First-principles data

crystal & symmetry & system & functional & volume [Å³ per atom] \\
\hline
HfGe & P21/m, No. 11 & - & r²SCAN & 18.1 \\
full-Heusler NbFe2Al & Fm-3m & -2% biaxial strain in the (110) plane & LDA & 11.9 \\
RbSnSb & R3m, No. 160 & - & HSE12 & 38.9 \\
La3ZnCdSn2 & Imm2 & - & PBEsol & 28.5 \\